According to DFT-r2SCAN, La2PoO2 [I4/mmm, No. 139] has an O-site Vzz of 0.41 ×10²¹ V/m², a (Vxx − Vyy)/Vzz at the O site of 0.00, a magnitude of CQ(O) of 0.257 MHz and a highest-frequency O NQR line of 0.077 MHz.